DFT results

monoclinic zirconia, vacancy–H complex (Vac_O–Hᵢ), charge +1, on the O site with 3 Zr at 2.05 to 2.16 Å, atom: Zr with 6 O at 2.04 to 2.19 Å and 1 H at 2.18 Å, 2.1 Å from the defect | DFT-r2SCAN (remark: the H fills the vacancy) | QTAIM atomic charge of Zr in the ground state: 2.62 e | Bader charge difference Δq of Zr (defective minus pristine crystal): -0.04 e